SiF₃N(CH₃)₂* on Co/Si-terminated CoSi(100) | r2SCAN+rVV10//rev-vdW-DF2 (remark: the same calculation in rev-vdW-DF2 missed its lab check on binding energies; the slab's lower magnetic state isn't used) | harmonic free energy of adsorption at 10 Pa (200 °C): 0.34 eV | harmonic free energy of adsorption at 10 Pa (300 °C): 0.62 eV | harmonic free energy of adsorption at 10 Pa (400 °C): 0.90 eV
CH₃C(CH₃)O adsorbed on an aluminum-terminated γ-TiAl(110) slab | r2SCAN+rVV10//rev-vdW-DF2 (remark: the same calculation in rev-vdW-DF2 missed its lab check on binding energies; the slab's lower magnetic state isn't used) | harmonic free energy of adsorption at 10 Pa (200 °C): -0.18 eV | harmonic free energy of adsorption at 10 Pa (300 °C): 0.11 eV | harmonic free energy of adsorption at 10 Pa (400 °C): 0.40 eV
Al(C₂H₅)₂Cl adsorbate on Al₃Ti(110), Al-terminated | r2SCAN+rVV10//rev-vdW-DF2 (remark: the same calculation in rev-vdW-DF2 missed its lab check on binding energies; some starts fell apart, so it may be short-lived) | harmonic free energy of adsorption at 10 Pa (200 °C): 0.02 eV | harmonic free energy of adsorption at 10 Pa (300 °C): 0.29 eV | harmonic free energy of adsorption at 10 Pa (400 °C): 0.56 eV
(CH3)3CNH2 adsorbed on Ir(111) | optB88-vdW//rev-vdW-DF2 (remark: the same calculation in rev-vdW-DF2 missed its lab check on binding energies) | harmonic free energy of adsorption at 10 Pa (200 °C): -0.26 eV | harmonic free energy of adsorption at 10 Pa (300 °C): 0.01 eV | harmonic free energy of adsorption at 10 Pa (400 °C): 0.27 eV
Al(CH₃CH(CH₂)CH₃)2(Me-AMD) adsorbed on the Al/Rh-terminated RhAl(110) surface, Me-amd: N,N'-dimethylacetamidinate | optB88-vdW//rev-vdW-DF2 (remark: the same calculation in rev-vdW-DF2 missed its lab check on binding energies) | harmonic free energy of adsorption at 10 Pa (200 °C): -0.37 eV | harmonic free energy of adsorption at 10 Pa (300 °C): -0.01 eV | harmonic free energy of adsorption at 10 Pa (400 °C): 0.35 eV
Si(CH3)3(N(CH3)2) adsorbed on W(110) | optB88-vdW//rev-vdW-DF2 (remark: the same calculation in rev-vdW-DF2 missed its lab check on binding energies) | harmonic free energy of adsorption at 10 Pa (200 °C): 0.25 eV | harmonic free energy of adsorption at 10 Pa (300 °C): 0.54 eV | harmonic free energy of adsorption at 10 Pa (400 °C): 0.83 eV
AlI₃_ads on molybdenum (111) | optB88-vdW//rev-vdW-DF2 (remark: the same calculation in rev-vdW-DF2 missed its lab check on binding energies) | harmonic free energy of adsorption at 10 Pa (200 °C): -3.20 eV | harmonic free energy of adsorption at 10 Pa (300 °C): -2.93 eV | harmonic free energy of adsorption at 10 Pa (400 °C): -2.67 eV
cyclo[CH(SiH3)CHCHCHCH] adsorbed on Ru/Si-terminated CsCl-type RuSi(110) | rev-vdW-DF2 (remark: this method missed its lab check on binding energies) | harmonic free energy of adsorption at 10 Pa (200 °C): -1.00 eV | harmonic free energy of adsorption at 10 Pa (300 °C): -0.68 eV | harmonic free energy of adsorption at 10 Pa (400 °C): -0.37 eV
cyclo[C(CHCH3)CHCHCHCH] adsorbed on Ni-terminated δ-Ni2Si(100) (axes b < a < c) | r2SCAN+rVV10//rev-vdW-DF2 (remark: the same calculation in rev-vdW-DF2 missed its lab check on binding energies) | harmonic free energy of adsorption at 10 Pa (200 °C): -1.58 eV | harmonic free energy of adsorption at 10 Pa (300 °C): -1.29 eV | harmonic free energy of adsorption at 10 Pa (400 °C): -1.00 eV
AlF₃_ads on rhodium (211) | r2SCAN+rVV10//rev-vdW-DF2 (remark: the same calculation in rev-vdW-DF2 missed its lab check on binding energies; the slab's lower magnetic state isn't used) | harmonic free energy of adsorption at 10 Pa (200 °C): -1.04 eV | harmonic free energy of adsorption at 10 Pa (300 °C): -0.80 eV | harmonic free energy of adsorption at 10 Pa (400 °C): -0.57 eV
N2 adsorbed on Si-terminated ZrSi2(021) (axes c < a < b) | rev-vdW-DF2 (remark: this method missed its lab check on binding energies) | harmonic free energy of adsorption at 10 Pa (200 °C): 0.72 eV | harmonic free energy of adsorption at 10 Pa (300 °C): 0.93 eV | harmonic free energy of adsorption at 10 Pa (400 °C): 1.15 eV
AlH3(N(CH3)3) adsorbed on Al-terminated RuAl(100) | r2SCAN+rVV10//rev-vdW-DF2 (remark: the same calculation in rev-vdW-DF2 missed its lab check on binding energies) | harmonic free energy of adsorption at 10 Pa (200 °C): -0.91 eV | harmonic free energy of adsorption at 10 Pa (300 °C): -0.62 eV | harmonic free energy of adsorption at 10 Pa (400 °C): -0.34 eV
CH3CCH adsorbed on Al-terminated Al3Ta(110) | RPBE//rev-vdW-DF2 (remark: the same calculation in rev-vdW-DF2 missed its lab check on binding energies) | harmonic free energy of adsorption at 10 Pa (200 °C): 0.36 eV | harmonic free energy of adsorption at 10 Pa (300 °C): 0.62 eV | harmonic free energy of adsorption at 10 Pa (400 °C): 0.88 eV
AlF₂I* on Al/Co-terminated CoAl(110) | rev-vdW-DF2 (remark: this method missed its lab check on binding energies; a pose with a barely broken bond is lower; some starts fell apart, so it may be short-lived) | harmonic free energy of adsorption at 10 Pa (200 °C): -0.53 eV | harmonic free energy of adsorption at 10 Pa (300 °C): -0.26 eV | harmonic free energy of adsorption at 10 Pa (400 °C): 0.01 eV
HCN adsorbed on Si-terminated C49-TiSi2(021) (axes a < c < b) | optB88-vdW//rev-vdW-DF2 (remark: the same calculation in rev-vdW-DF2 missed its lab check on binding energies) | harmonic free energy of adsorption at 10 Pa (200 °C): -0.64 eV | harmonic free energy of adsorption at 10 Pa (300 °C): -0.38 eV | harmonic free energy of adsorption at 10 Pa (400 °C): -0.12 eV
CHCCCH* on Si-terminated IrSi(011) (setting with b < a < c) | r2SCAN+rVV10//rev-vdW-DF2 (remark: the same calculation in rev-vdW-DF2 missed its lab check on binding energies) | harmonic free energy of adsorption at 10 Pa (200 °C): -2.09 eV | harmonic free energy of adsorption at 10 Pa (300 °C): -1.80 eV | harmonic free energy of adsorption at 10 Pa (400 °C): -1.51 eV
SiCl₂ adsorbate on the Si termination of hexagonal MoSi₂(101̄1) | RPBE//rev-vdW-DF2 (remark: the same calculation in rev-vdW-DF2 missed its lab check on binding energies; some starts fell apart, so it may be short-lived) | harmonic free energy of adsorption at 10 Pa (200 °C): -0.29 eV | harmonic free energy of adsorption at 10 Pa (300 °C): -0.03 eV | harmonic free energy of adsorption at 10 Pa (400 °C): 0.22 eV
AlHI₂* on Al/Ni-terminated NiAl(110) | rev-vdW-DF2 (remark: this method missed its lab check on binding energies) | harmonic free energy of adsorption at 10 Pa (200 °C): -0.83 eV | harmonic free energy of adsorption at 10 Pa (300 °C): -0.56 eV | harmonic free energy of adsorption at 10 Pa (400 °C): -0.29 eV
CH2CNH adsorbed on Si-terminated CoSi2(111) | RPBE//rev-vdW-DF2 (remark: the same calculation in rev-vdW-DF2 missed its lab check on binding energies) | harmonic free energy of adsorption at 10 Pa (200 °C): 0.10 eV | harmonic free energy of adsorption at 10 Pa (300 °C): 0.39 eV | harmonic free energy of adsorption at 10 Pa (400 °C): 0.67 eV
AlI adsorbed on Cu(111) | rev-vdW-DF2 (remark: this method missed its lab check on binding energies) | harmonic free energy of adsorption at 10 Pa (200 °C): -1.00 eV | harmonic free energy of adsorption at 10 Pa (300 °C): -0.76 eV | harmonic free energy of adsorption at 10 Pa (400 °C): -0.52 eV
SiI₃CH₃* on Si-terminated PtSi(011) (setting with b < a < c) | optB88-vdW//rev-vdW-DF2 (remark: the same calculation in rev-vdW-DF2 missed its lab check on binding energies) | harmonic free energy of adsorption at 10 Pa (200 °C): 0.53 eV | harmonic free energy of adsorption at 10 Pa (300 °C): 0.80 eV | harmonic free energy of adsorption at 10 Pa (400 °C): 1.06 eV
AlH₃* on Al/Ir-terminated IrAl(110) | r2SCAN+rVV10//rev-vdW-DF2 (remark: the same calculation in rev-vdW-DF2 missed its lab check on binding energies; a bond is so stretched that an adsorbate may be little more than its pieces) | harmonic free energy of adsorption at 10 Pa (200 °C): -3.11 eV | harmonic free energy of adsorption at 10 Pa (300 °C): -2.88 eV | harmonic free energy of adsorption at 10 Pa (400 °C): -2.65 eV
dmbd adsorbed on Ru(10-11), dmbd: 2,3-dimethylbutadiene | RPBE//rev-vdW-DF2 (remark: the same calculation in rev-vdW-DF2 missed its lab check on binding energies) | harmonic free energy of adsorption at 10 Pa (200 °C): 0.32 eV | harmonic free energy of adsorption at 10 Pa (300 °C): 0.62 eV | harmonic free energy of adsorption at 10 Pa (400 °C): 0.91 eV
SiBr3CH3 adsorbed on Si-terminated NbSi2(10-12) | r2SCAN+rVV10//rev-vdW-DF2 (remark: the same calculation in rev-vdW-DF2 missed its lab check on binding energies) | harmonic free energy of adsorption at 10 Pa (200 °C): 0.80 eV | harmonic free energy of adsorption at 10 Pa (300 °C): 1.05 eV | harmonic free energy of adsorption at 10 Pa (400 °C): 1.31 eV